Computed values

Within RPBE ΔSCF on r2SCAN+rVV10 geometries, a Cl atom (in AlCl2; bonded to Al) of the adsorbed product of the step AlCl3 → AlCl2* + Cl* on bare Ta(110) surface (0.81 nm⁻² coverage) (remark: its lab check passed, but had no case like this; the product may have lower forms; a charge-transfer final state, so the main line may lie higher) is found to have a core-level Cl 2p3/2 binding energy (from the Fermi level, calibrated to one measured line) of 198.79 eV. Within rev-vdW-DF2, the formation of 2 OH_ads from H2O2_ads on the Ir(111) surface initially covered with 1.9 × 10¹⁴ Cp per cm² (slab area 1.61 × 10⁻¹⁴ cm² per cell) (remark: this method missed its lab check on clean surfaces' barriers; the layer has a lower arrangement that the search missed) is found to have an activation barrier from the adsorbed reactant of 0.03 eV and a reverse activation barrier from the separately adsorbed products of 2.58 eV. The recoil ejection of MoF6S2 from the surface of monolayer of MoS2, then modified (added F: 5.7 per nm²) (kick along the outward normal to the group MoF6S2 as a whole, which has 1 Mo-S bond to the surface and whose Mo lies 2.59 Å below the highest atom, 1.40 nm² cell at 0 K, one trajectory after a recoil of 0.5506 eV) was studied in r2SCAN molecular dynamics, where its force pulling the MoF6S2 back (at 86.5 fs) equals 0.40 eV/Å, its force pulling the MoF6S2 back (at 191.11 fs) equals 0.32 eV/Å and its force pulling the MoF6S2 back (at 338.22 fs) equals 0.29 eV/Å. InP:Hg (F-43m, N_Hg = 3.1×10²⁰ cm⁻³, 1.56% of In sites) (periodic impurity array (q = 0), undoped r2SCAN+rVV10 latt. params., w/o SOC) was studied in LAK on r2SCAN geometries (remark: not checked against measurements), where its band velocity relative to the undoped band's (corrected for the array's band folding, at the Fermi surface) equals 0.91, its spectral weight kept by the unfolded band (at the Fermi surface) equals 79 %, its share of the band on Hg (at the Fermi surface) equals 4.9 % and its share of the band on the replaced atom before doping (at the Fermi surface) equals 0.4 %. Within rev-vdW-DF2, an ordered monolayer of the carboxylic acid C12H22O2 (R-COOH → RCOO* + H*, R = undec-10-enyl, H* on a surface anion) on bare monoclinic ZrO2(-111) substrate (remark: not checked against measurements; a small difference, which magnifies errors) is found to have a reaction energy per added molecule (on going from 2.25 to 4.51 per nm², negative if favourable) of -2.3 eV. Within optB88-vdW on rev-vdW-DF2 geometries, an ordered monolayer of the amine C8H19N (R-NH2 → RNH2*, R = octyl) on clean β-Mo2N (001) surface (remark: this kind of calculation missed its lab check; r2SCAN+rVV10's magnetism here may be an artefact) is found to have a packing density with the lowest energy per molecule (out of 3.69 and 5.54) of 3.69 molecules/nm². the reaction AlH(CH3)2* → Al(CH3)2* + H* on Al-terminated RuAl(100) precovered with 1.9 dmbd per nm² (1.61 nm² cell, dmbd: 2,3-dimethylbutadiene) was studied in RPBE//rev-vdW-DF2 (remark: the program warned about an electronic state), where its reverse activation barrier from the separately adsorbed products equals 0.80 eV. Within harmonic transition-state theory on optB88-vdW//rev-vdW-DF2, the elementary step Ni(CH2CHCH2)2* → Ni(CH2CHCH2)(CH2CHCH)* + H* on δ-phase Ni2Si(100) in the b < a < c axis setting (Ni termination) with I pre-adsorbed at 4.8 per nm² (slab area 1.05 × 10⁻¹⁴ cm² per cell) (remark: the same calculation in rev-vdW-DF2 missed its lab check on clean surfaces' barriers; may be too fast, as any rise to the separated fragments isn't counted) is found to have a log10 of the reaction probability per collision from the gas (300 °C, if the layer doesn't block it) of -4.6.